Calculated properties

amorphous InGaZnO4, O atom (bonded to 2 Ga and 1 Zn; 1.90 Å from the defect) at interstitial H (charge -1; as a hydroxyl; nearest metals Ga at 2.3 Å, Ga at 2.4 Å, Ga at 2.7 Å, Zn at 2.7 Å and Zn at 2.7 Å); HSE06 on r2SCAN geometries (remark: such values missed their lab check; a learned potential made the glass; the structure isn't a minimum in HSE06; it may ionize in a larger cell; metals trap two of the electrons, and in HSE06 such forms are almost never as stable as charge +1; includes a lasting rearrangement of the glass; the sign means little, as η is near 1); quadrupole coupling C_Q of ¹⁷O: 5.12 MHz